Q: What does RPBE//rev-vdW-DF2 give for AlCp adsorbed on Al-terminated Ni2Al3(10-11) (remark: the same calculation in rev-vdW-DF2 missed its lab check on binding energies)?
A: The Gibbs free energy change on adsorption (harmonic) at 200 °C and 10 Pa is -0.15 eV, the Gibbs free energy change on adsorption (harmonic) at 300 °C and 10 Pa is 0.09 eV and the Gibbs free energy change on adsorption (harmonic) at 400 °C and 10 Pa is 0.32 eV.

Task: estimate the rev-vdW-DF2 result for SiCl3CH3 on Co(0001) (remark: this method missed its lab check on binding energies).
Answer: Gibbs free energy change on adsorption (harmonic) at 200 °C and 10 Pa 0.72 eV, Gibbs free energy change on adsorption (harmonic) at 300 °C and 10 Pa 0.96 eV and Gibbs free energy change on adsorption (harmonic) at 400 °C and 10 Pa 1.19 eV

Q: What does rev-vdW-DF2 give for Ir(C2H4)2(acac)/Ir(100) (acac: acetylacetonate) (remark: this method missed its lab check on binding energies)?
A: The Gibbs free energy change on adsorption (harmonic) at 200 °C and 10 Pa is -2.08 eV, the Gibbs free energy change on adsorption (harmonic) at 300 °C and 10 Pa is -1.74 eV and the Gibbs free energy change on adsorption (harmonic) at 400 °C and 10 Pa is -1.42 eV.

Task: estimate the RPBE//rev-vdW-DF2 result for HfI3 on Hf/N-terminated HfN(100) (remark: the same calculation in rev-vdW-DF2 missed its lab check on binding energies).
Answer: Gibbs free energy change on adsorption (harmonic) at 200 °C and 10 Pa -1.41 eV, Gibbs free energy change on adsorption (harmonic) at 300 °C and 10 Pa -1.12 eV and Gibbs free energy change on adsorption (harmonic) at 400 °C and 10 Pa -0.83 eV

Task: estimate the rev-vdW-DF2 result for CO2 adsorbed on Al/Ru-terminated RuAl(110) (remark: this method missed its lab check on binding energies).
Answer: Gibbs free energy change on adsorption (harmonic) at 200 °C and 10 Pa 0.47 eV, Gibbs free energy change on adsorption (harmonic) at 300 °C and 10 Pa 0.70 eV and Gibbs free energy change on adsorption (harmonic) at 400 °C and 10 Pa 0.93 eV

Task: estimate the r2SCAN+rVV10//rev-vdW-DF2 result for AlH2(Me-amd) adsorbed on the Al/Sc-terminated (111) surface of Al3Sc (Me-amd: N,N'-dimethylacetamidinate) (remark: the same calculation in rev-vdW-DF2 missed its lab check on binding energies; some starts fell apart, so it may be short-lived).
Answer: Gibbs free energy change on adsorption (harmonic) at 200 °C and 10 Pa 0.03 eV

Task: estimate the optB88-vdW//rev-vdW-DF2 result for a MoO2Br surface species on tetragonal MoSi2(110) with Mo and Si in the outermost layer (remark: the same calculation in rev-vdW-DF2 missed its lab check on binding energies).
Answer: Gibbs free energy change on adsorption (harmonic) at 200 °C and 10 Pa -3.13 eV, Gibbs free energy change on adsorption (harmonic) at 300 °C and 10 Pa -2.84 eV and Gibbs free energy change on adsorption (harmonic) at 400 °C and 10 Pa -2.55 eV

Q: What does rev-vdW-DF2 give for Al(CH3)3 on aluminum-terminated D0₂₃-structured ZrAl3(110) (remark: this method missed its lab check on binding energies; some starts fell apart, so it may be short-lived)?
A: The Gibbs free energy change on adsorption (harmonic) at 200 °C and 10 Pa is 0.18 eV, the Gibbs free energy change on adsorption (harmonic) at 300 °C and 10 Pa is 0.46 eV and the Gibbs free energy change on adsorption (harmonic) at 400 °C and 10 Pa is 0.74 eV.

Q: What does r2SCAN+rVV10//rev-vdW-DF2 give for AlClI2 adsorbed on Al/Cu-terminated θ-CuAl2(101) (remark: the same calculation in rev-vdW-DF2 missed its lab check on binding energies; some starts fell apart, so it may be short-lived)?
A: The Gibbs free energy change on adsorption (harmonic) at 200 °C and 10 Pa is -0.79 eV, the Gibbs free energy change on adsorption (harmonic) at 300 °C and 10 Pa is -0.52 eV and the Gibbs free energy change on adsorption (harmonic) at 400 °C and 10 Pa is -0.27 eV.

Q: What does r2SCAN+rVV10//rev-vdW-DF2 give for AlCp adsorbed on Al/Cu-terminated η2-CuAl(001) (axes b < c < a) (remark: the same calculation in rev-vdW-DF2 missed its lab check on binding energies)?
A: The Gibbs free energy change on adsorption (harmonic) at 200 °C and 10 Pa is -0.22 eV, the Gibbs free energy change on adsorption (harmonic) at 300 °C and 10 Pa is 0.00 eV and the Gibbs free energy change on adsorption (harmonic) at 400 °C and 10 Pa is 0.23 eV.

Q: What does RPBE//rev-vdW-DF2 give for Mo(C6H6)2 adsorbed on Mo(321) (remark: the same calculation in rev-vdW-DF2 missed its lab check on binding energies; an adsorbate's ring lies on the surface, and has nearly left its metal)?
A: The Gibbs free energy change on adsorption (harmonic) at 200 °C and 10 Pa is -1.48 eV, the Gibbs free energy change on adsorption (harmonic) at 300 °C and 10 Pa is -1.21 eV and the Gibbs free energy change on adsorption (harmonic) at 400 °C and 10 Pa is -0.95 eV.

Task: estimate the r2SCAN+rVV10//rev-vdW-DF2 result for surface-bound SiI4 on (210)-oriented HfSi (silicon termination, axial lengths b < c < a) (remark: the same calculation in rev-vdW-DF2 missed its lab check on binding energies; an adsorbate has partly split; a pose with a barely broken bond is lower; some starts fell apart, so it may be short-lived).
Answer: Gibbs free energy change on adsorption (harmonic) at 200 °C and 10 Pa -2.02 eV, Gibbs free energy change on adsorption (harmonic) at 300 °C and 10 Pa -1.77 eV and Gibbs free energy change on adsorption (harmonic) at 400 °C and 10 Pa -1.52 eV

Task: estimate the r2SCAN+rVV10//rev-vdW-DF2 result for atomic F adsorbed on Co/Si-terminated CoSi2(110) (remark: the same calculation in rev-vdW-DF2 missed its lab check on binding energies).
Answer: Gibbs free energy change on adsorption (harmonic) at 200 °C and 10 Pa -3.97 eV, Gibbs free energy change on adsorption (harmonic) at 300 °C and 10 Pa -3.76 eV and Gibbs free energy change on adsorption (harmonic) at 400 °C and 10 Pa -3.55 eV

Q: What does r2SCAN+rVV10//rev-vdW-DF2 give for Ni(CH2CHCH2)2 adsorbed at the Ni-terminated (100) face of δ-Ni2Si, with axes b < a < c (remark: the same calculation in rev-vdW-DF2 missed its lab check on binding energies)?
A: The Gibbs free energy change on adsorption (harmonic) at 300 °C and 10 Pa is -1.72 eV and the Gibbs free energy change on adsorption (harmonic) at 400 °C and 10 Pa is -1.43 eV.

Q: What does optB88-vdW//rev-vdW-DF2 give for the CH3CH(CH3)NCHCH3–NiSi(010) adsorption system (nickel/silicon surface termination, Miller indices in the b < a < c setting) (remark: the same calculation in rev-vdW-DF2 missed its lab check on binding energies)?
A: The Gibbs free energy change on adsorption (harmonic) at 200 °C and 10 Pa is -0.74 eV, the Gibbs free energy change on adsorption (harmonic) at 300 °C and 10 Pa is -0.44 eV and the Gibbs free energy change on adsorption (harmonic) at 400 °C and 10 Pa is -0.14 eV.

Task: estimate the optB88-vdW//rev-vdW-DF2 result for C2H2 on the Si-terminated ZrSi2(021) surface (axes c < a < b) (remark: the same calculation in rev-vdW-DF2 missed its lab check on binding energies).
Answer: Gibbs free energy change on adsorption (harmonic) at 200 °C and 10 Pa -1.17 eV, Gibbs free energy change on adsorption (harmonic) at 300 °C and 10 Pa -0.91 eV and Gibbs free energy change on adsorption (harmonic) at 400 °C and 10 Pa -0.65 eV

Q: What does rev-vdW-DF2 give for TaCp(CO)4 adsorbed on N-terminated ε-TaN(10-11) (remark: this method missed its lab check on binding energies)?
A: The Gibbs free energy change on adsorption (harmonic) at 200 °C and 10 Pa is -2.26 eV, the Gibbs free energy change on adsorption (harmonic) at 300 °C and 10 Pa is -1.93 eV and the Gibbs free energy change on adsorption (harmonic) at 400 °C and 10 Pa is -1.60 eV.

Q: What does optB88-vdW//rev-vdW-DF2 give for SiH2I2 adsorbed on Sc/Si-terminated ScSi(010) (axes c < a < b) (remark: the same calculation in rev-vdW-DF2 missed its lab check on binding energies; an adsorbate has partly split; some starts fell apart, so it may be short-lived)?
A: The Gibbs free energy change on adsorption (harmonic) at 200 °C and 10 Pa is -2.17 eV, the Gibbs free energy change on adsorption (harmonic) at 300 °C and 10 Pa is -1.92 eV and the Gibbs free energy change on adsorption (harmonic) at 400 °C and 10 Pa is -1.66 eV.